Q: What does r2SCAN+rVV10 give for rhombohedral ordered GeTe0.875Se0.125 in R3m?
A: The bulk elastic modulus is 37 GPa.

Q: What does r2SCAN+rVV10 give for tetragonal Na4Au2Se in I4/mmm?
A: The net spin moment is 0.0 Bohr magnetons per atom.